Computed values

[r2SCAN] La2O2Bi2SeS3, sheet (remark: doubtful: it includes the strain energy of another functional's geometry): energy of mixing from LaOBiS2 and LaOBiSe2 as such sheets = 14.32 meV/atom